{"formula": "K2NiF4-type Ba2RuO4", "sg": "I4/mmm", "xc": "MACE-MPA-0 (machine-learned potential)", "cell volume per atom [Å³ per atom]": 15.9}